crystal, symmetry, case, theory, lattice thermal conductivity [W/(m K)], isotopically pure lattice thermal conductivity [W/(m K)], lattice thermal conductivity in 100 nm grains [W/(m K)], lattice thermal diffusivity [mm²/s], isochoric heat capacity [MJ/(m³ K)], heat capacity weighted anharmonic linewidth percent of frequency
lithium magnesium nitride, #62, for T = 600 K, r2SCAN, 4.9, 4.9, 4.3, 1.3, 3.69, 5.9